crystal & symmetry & case & functional & remark & result \\
\hline
AlP & F-43m & Y substituting for Al at an intrinsic stacking fault (ISF) on (111), defect charge of 0 & r2SCAN (VASP) & - & relaxation volume at a bulk-like site far from the fault plane 18.0 Å³ \\
α-Al2O3 & R-3c & Si on Al's site next to a vacancy of Al, in its lowest form at each charge & DFT-r2SCAN & not checked against measurements & relaxation volume of the defect with charge -2, electron chemical potential at the VBM 0.4 Å³; defect relaxation volume in charge state -2 at EF = E_CBM -15.5 Å³; formation energy shift per percent of tensile biaxial (001) strain, q = -2, at EF = EV -80 meV/%; dE^f/dε under [100] uniaxial tension, charge state -2, EF = EV -28 meV/% \\